{"formula": "Mo(110) with 1/4 ML of substitutional Ta in the topmost layer", "xc": "r2SCAN+rVV10", "remark": "the added element's arrangement is assumed", "workfunction [eV]": 4.79}